Within r²SCAN shifted to the HSE06 gap, Tl2Te3O7 (space group P-1) is found to have a refractive index n (λ → ∞) of 2.17, a high-frequency dielectric constant of 4.70, an optical constant n at 589 nm of 2.26, a long-wavelength birefringence of 0.194, a birefringence value (Δn) at λ = 589 nm of 0.226 and an Abbe's number of 17.

Y₂VNi₉ (space group P4/mmm, no. 123) was studied in r²SCAN, where its 4d orbital population per Y atom (occupied states) equals 2.6, its occupied Y 4d band center relative to the Fermi level equals -2.68 eV, its 3d orbital population per V atom (occupied states) equals 3.9, its occupied V 3d band center relative to the Fermi level equals -2.71 eV, its 3d orbital population per Ni atom (occupied states) equals 8.9 and its occupied Ni 3d band center relative to the Fermi level equals -1.79 eV.

Within r²SCAN, VRhSi (space group Pnma, no. 62) (remark: metallic, and in good metals electrons carry most of the heat) is found to have a Pugh's ductility index (B/G) of 2.02, a longitudinal sound velocity of 6.54 km/s, a vt of 3.57 km/s, an average elastic wave velocity vm of 3.98 km/s, a Debye temperature of 495 K and a κL,min of 1.3 W/(m·K).

Within r²SCAN, ZrTiRh₂Sb₂ (space group Pm, no. 6) is found to have a hole mass 4° off the a-axis of 0.73 m0, a mh* (4° from c*) of 0.77 m0 and a hole mass along the b-axis of 0.80 m0.

Within r²SCAN, RhIn3 (space group P42/mnm) is found to have a bulk modulus K of 88 GPa.

Sr₄Ge₅Si₂ (space group P2/m, no. 10) was studied in r²SCAN, where its real part ε1 of the complex permittivity for 633 nm light equals 0.60 and its ε2 at 633 nm equals 16.

Sc₂ZrGa₄ (space group I4/mmm, no. 139) was studied in r²SCAN, where its density of electronic states at εF equals 0.63 per eV per atom.

Within r²SCAN, SrCaPtAu (space group Amm2, no. 38) is found to have a minimum Pt–Au interatomic distance of 2.83 Å, a minimum Sr–Pt interatomic distance of 3.08 Å and a minimum Ca–Pt interatomic distance of 3.12 Å.

Li₃CuS₂ (space group Ibam, no. 72) was studied in r²SCAN, where its electron density-of-states effective mass equals 0.51 m0, its NC (300 K) equals 9.1e+18 per cm³, its ΔE to next CB equals 0.63 eV, its mh* equals 1.0 m0, its hole DOS effective mass equals 1.1 m0 and its effective density of states at the valence band edge at 300 K equals 3e+19 per cm³.

Within r²SCAN, GaMo₄Se₈ (space group Imm2, no. 44) is found to have an average Bader volume per Ga atom of 14.7 Å³, an average Bader volume per Mo atom of 14.2 Å³ and an average Bader volume per Se atom of 24.7 Å³.

Rb₃CeSb₂Te₆ (space group C2/m, no. 12) was studied in r²SCAN+rVV10, where its net magnetization equals 0.08 μ_B/atom.

Within r²SCAN, CaAg₂Sn₂ (space group C2/m, no. 12) is found to have a position of the reflectivity dip of 700 nm and a minimum reflectance of the dip of 40 %.

Within r²SCAN, ScRhPdGa (space group I4̄m2, no. 119) is found to have a L* value of 76, a CIELAB a* (+ red, − green) of 3, a colour coordinate b* of 6 and a C* value in CIELAB color space of 7.

Within r²SCAN, Ag₃AuZn (space group C2/m, no. 12) is found to have a modulus of rigidity of 28.8 GPa, a modulus of elasticity in tension of 79.4 GPa, a ν of 0.38, a density of 11.7 g/cm^3, a B of 111 GPa and a universal anisotropy factor AU of 1.7.

Rb2TlCrBr6 (space group P21/c) was studied in r²SCAN+U+rVV10, where its atomic volume equals 33.4 Å^3/atom.

Li₃BS₃ (space group Pnma, no. 62) was studied in r²SCAN, where its electron density-of-states effective mass equals 2.8 m0, its NC (300 K) equals 1.1e+20 per cm³, its ΔE to next CB equals 0.00 eV, its mh* equals 1.8 m0, its hole DOS effective mass equals 3.4 m0 and its effective density of states at the valence band edge at 300 K equals 1.5e+20 per cm³.